{"compound": "a shorted capacitor of polar (Pca21) Hf0.5Zr0.5O2 (111) between Pt(111) electrodes", "system": "6 cation planes thick, ordered alloy, fcc Pt strained to fit the film, abrupt single-domain model, polarization counted from cubic fluorite, with 1/2 O removed for each outermost cation at its top interface, polarized away from the top interface", "method": "PBEsol on r2SCAN+rVV10 geometries", "remark": "not checked against measurements; an electrode reconstructed in the reference capacitor", "top-interface CBO shift from the stoichiometric-interface value [eV]": -0.26}
{"compound": "a shorted capacitor of polar (Pca21) HfO2 (001) between Mo(110) electrodes", "system": "8 cation planes thick, bcc Mo strained to fit the film, abrupt single-domain model, polarization counted from cubic fluorite, with 1/2 O added and 1/2 H added for each outermost cation at its top interface, polarized away from the top interface", "method": "TASK on r2SCAN+rVV10 geometries", "remark": "not checked against measurements", "top-interface CBO shift from the stoichiometric-interface value [eV]": 0.07}